With optPBE-vdW, we obtain for ZnIr2Sn2 [C2/m, No. 12] a volume of 19.0 Å³ per atom. Calculations on MgHfAu4Zn2 [P4/mmm, No. 123] with r²SCAN yield a volume of 17.1 Å³ per atom.